First-principles data

cubic RuAl(100) on tetragonal LaCuOS(001); r2SCAN+rVV10; minimum interfacial distance 2.35 Å; interface dipole 0.10 eV
Ru2B3 on AlAs(110); r2SCAN with HSE06 band edges (remark: this method failed its lab check); n-type Schottky barrier height 0.66 eV; p-type Schottky barrier height 1.33 eV
CdS0.875Te0.125/MgSe heterojunction grown on InP(001); HSE06 + spin-orbit coupling; conduction band lineup (MgSe measured from CdS0.875Te0.125) 1.234 eV; valence band lineup (CdS0.875Te0.125 measured from MgSe) 0.663 eV; computed band gap Eg of CdS0.875Te0.125 1.626 eV; computed band gap Eg of MgSe 3.524 eV
Hg0.375Mg0.625S0.875Se0.125/Hg0.3125Mg0.6875S heterojunction grown on MgS0.5Se0.5(001); HSE06 + spin-orbit coupling; conduction band lineup (Hg0.3125Mg0.6875S measured from Hg0.375Mg0.625S0.875Se0.125) 0.155 eV; valence band lineup (Hg0.375Mg0.625S0.875Se0.125 measured from Hg0.3125Mg0.6875S) 0.156 eV; computed band gap Eg of Hg0.375Mg0.625S0.875Se0.125 2.260 eV; computed band gap Eg of Hg0.3125Mg0.6875S 2.570 eV
crystalline PtTa on top of a-HfSiO4, interfacial oxygen 4.5 nm⁻²; r2SCAN meta-GGA (remark: a learned potential made the glass; this method failed its lab check); eWF 5.255 eV
cubic AlSb(110) on scheelite-type HfGeO4(112); r2SCAN+rVV10; ideal work of separation 1.58 J m-2; minimum interfacial distance 1.75 Å; interface dipole -0.59 eV
H-terminated diamond(001) with a Nb3Au2 overlayer; r2SCAN with HSE06 band edges (remark: this method failed its lab check); n-type Schottky barrier height 4.79 eV; p-type Schottky barrier height 0.51 eV
trigonal BaMg2Bi2(10-11) on cubic antiperovskite Ca3PN(100); r2SCAN+rVV10; ideal work of separation 1.03 J m-2; minimum interfacial distance 2.02 Å; interface dipole 0.78 eV
β-Al1.5Ga0.5O3/β-Al1.25In0.5Ga0.25O3 heterojunction grown on β-Al0.75Ga1.25O3(001); a dielectric-dependent hybrid + spin-orbit coupling (remark: this method failed a lab check: barrier for holes); valence band lineup (β-Al1.5Ga0.5O3 measured from β-Al1.25In0.5Ga0.25O3) -0.301 eV
hexagonal V2AlC(10-10) on orthorhombic MgTe2O5(110); r2SCAN+rVV10 (remark: this method failed a lab check: work of separation); ideal work of separation 1.58 J m-2
crystalline RuTi on top of a-Al2O3, interfacial oxygen 4.5 nm⁻²; r2SCAN with HSE06 band edges (remark: a learned potential made the glass; doubtful); p-type Schottky barrier height 4.264 eV
orthorhombic AlInN2(010) [wurtzite (10-10)] on C-type Lu2O3(100); r2SCAN+rVV10; ideal work of separation 1.64 J m-2; minimum interfacial distance 2.07 Å; interface dipole 0.98 eV